Calculated properties

Formula, Symmetry, Case, Functional, Remark, Result
Zr2CuB2, Cmmm, -, TPSS, -, density of states within about 0.2 eV of the Fermi energy 0.503 states/eV per atom
Pt4Cu, I4/mmm, -, DFT-r2SCAN, -, density of states within about 0.2 eV of the Fermi energy 1.409 states/eV per atom
CaLaNi2Si4, Amm2, +2% biaxial strain in the (100) plane, DFT-r2SCAN, -, theoretical E_gap 0.00 eV
Zr2AuAg, P4/mmm, -, DFT-PBEsol, -, formation energy from the elements -0.30 eV/atom
Cs2K2OAt2, I4/mmm, on the lattice of Cs2Rb2OAt2, DFT-PBEsol, without LO-TO splitting, maximum zone-center phonon frequency (no LO-TO splitting) 273 cm^-1
Y3RuNi2, P4/mmm, -, DFT-HSE06, -, softest optical mode frequency at q = 0 (negative if unstable) 59.40 cm^-1
MoNiCuAl, F-43m, -, HLE17, -, theoretical E_gap 0.00 eV
Nb2W2CN, I-4m2, -, DFT-HSE06, doubtful: it includes the strain energy of another functional's geometry, formation energy from the elements -0.45 eV/atom